Formula & Functional & Remark & Result & measured \\
\hline
Y$_3$Si$_5$/CdS(10$\bar{1}$0) Schottky contact & r²SCAN with HSE06 band edges & this method failed a lab check: a barrier's change between two contacts on one III–V crystal; this method failed a lab check: a barrier's change between two nitrides or other such compounds on Si or Ge & electron barrier -0.0830 eV; hole barrier 2.25 eV & - \\
Pm-3m HoMg(110) on Ia-3 Pr2O3(110) & r²SCAN+rVV10 with HSE06 band edges & this method failed a lab check: a barrier's change between two metals on one substrate; 4f levels left out & electron barrier 0.752 eV; hole barrier 4.29 eV & - \\
CaWO$_4$(001) covered by In(101) & r²SCAN+rVV10 with HSE06 band edges & - & electron barrier 1.02 eV & - \\
Pt$_2$Ge/ZnSe(001) Schottky contact & r²SCAN with HSE06 band edges & this method failed a lab check: a barrier's change between two contacts on one III–V crystal; this method failed a lab check: a barrier's change between two nitrides or other such compounds on Si or Ge & electron barrier 1.21 eV; hole barrier 1.08 eV & - \\
TiSi on AlAs(110) & r²SCAN with HSE06 band edges & this method failed a lab check: a barrier's change between two contacts on one III–V crystal; this method failed a lab check: a barrier's change between two nitrides or other such compounds on Si or Ge & electron barrier 0.654 eV; hole barrier 1.34 eV & - \\
TiAl$_3$(001) (I4/mmm) contact to CsAgO(110) (I4/m) & r²SCAN+rVV10 with HSE06 band edges & this method failed a lab check: a barrier's change between two metals on one substrate & electron barrier 0.414 eV; hole barrier 2.32 eV & - \\
TiGe$_2$/CdSe(000$\bar{1}$) Schottky contact & r²SCAN with HSE06 band edges & this method failed a lab check: a barrier's change between two contacts on one III–V crystal; this method failed a lab check: a barrier's change between two nitrides or other such compounds on Si or Ge & electron barrier 0.312 eV; hole barrier 1.10 eV & - \\
Be on AlP(110) & r²SCAN with HSE06 band edges & this method failed a lab check: a barrier's change between two contacts on one III–V crystal; this method failed a lab check: a barrier's change between two nitrides or other such compounds on Si or Ge & electron barrier 0.553 eV; hole barrier 1.70 eV & - \\
Cmcm Hf3AlN(001) on P-4m2 InGaP2(112) [zincblende (110)] & r²SCAN+rVV10 with HSE06 band edges & this method failed a lab check: a barrier's change between two metals on one substrate & electron barrier 0.949 eV; hole barrier 0.831 eV & - \\
Sb(0001) (R$\bar{3}$m) contact to Al$_5$C$_3$N(0001) (P6$_3$/mmc) & r²SCAN+rVV10 with HSE06 band edges & this method failed a lab check: a barrier's change between two metals on one substrate & electron barrier 1.51 eV; hole barrier 0.789 eV & - \\
PdTe$_2$(0001) (P$\bar{3}$m1) contact to YScO$_3$(110) (Pnma) & r²SCAN+rVV10 with HSE06 band edges & this method failed a lab check: a barrier's change between two metals on one substrate & electron barrier 3.75 eV; hole barrier 2.56 eV & - \\
YIr$_2$(100) (Fd$\bar{3}$m) contact to SnSb$_2$Te$_4$(0001) (R$\bar{3}$m) & r²SCAN+rVV10 with HSE06 band edges & this method failed a lab check: a barrier's change between two metals on one substrate & electron barrier 0.297 eV; hole barrier -0.0788 eV & - \\
TaN(11$\bar{2}$0) (P$\bar{6}$m2) contact to ZrO$_2$(210) (Pca2$_1$) & r²SCAN+rVV10 with HSE06 band edges & this method failed a lab check: a barrier's change between two metals on one substrate & electron barrier 1.17 eV; hole barrier 4.33 eV & - \\
PtSe$_2$(0001) (P$\bar{3}$m1) contact to InVO$_4$(010) (Cmcm) & r²SCAN+rVV10 with HSE06 band edges & this method failed a lab check: a barrier's change between two metals on one substrate & electron barrier 0.445 eV; hole barrier 4.20 eV & - \\
Ni(001) on Al2O3(01−12) (corundum structure) & r²SCAN+rVV10 with HSE06 band edges & - & electron barrier 4.18 eV & Ni on Al2O3 (amorphous): Schottky barrier for electrons 2.9 eV (film, ALD oxide, Ni/Al2O3/Ni diodes, Fowler-Nordheim tunnelling) \\
PdAs$_2$(100) (Pa$\bar{3}$) contact to BaSnO$_3$(100) (Pm$\bar{3}$m) & r²SCAN+rVV10 with HSE06 band edges & this method failed a lab check: a barrier's change between two metals on one substrate & electron barrier -0.191 eV; hole barrier 2.78 eV & - \\